First-principles data

With DFT (PBEsol), we obtain for PbSi$_7$C$_8$ in #156 (at 5 GPa) (remark: without LO-TO splitting) an ω$_{max}$(Γ) of 954 cm^-1.

Calculations on BeZn3Te4 in P3m1 (+3.6% shear strain between [1-100] and [0001]) with DFT (PBEsol) (remark: without LO-TO splitting) yield an ω$_{max}$(Γ) of 461 cm^-1.

With DFT (PBE), we obtain for LiPdGa$_2$ in #225 (remark: without LO-TO splitting) an ω$_{max}$(Γ) of 340 cm^-1.

Calculations on Co2OS in P-6m2 with PET-OMat-S (machine-learned potential) (remark: without LO-TO splitting) yield an ω$_{max}$(Γ) of 360 cm^-1.